According to GGA-PBEsol, monoclinic SbIn₃S₄Te₂ [Cm, no. 8] has a CBM effective mass of 0.73 m₀. At the DFT-LDA level, triclinic C₂₆H₈Br₂F₁₄N₂O₄ [P-1, no. 2] shows a CBM effective mass of 1.99 m₀. At the r²SCAN level, triclinic KPH [P1, no. 1] (+3% uniaxial deformation along [100], cell otherwise fixed) (remark: doubtful: this method may have relaxed the cell to another structure than the given one) shows a CBM effective mass of 0.52 m₀. At the GGA-PBEsol level, Ca2Ta2O7 [Fd-3m] shows a CBM effective mass of 0.69 m₀.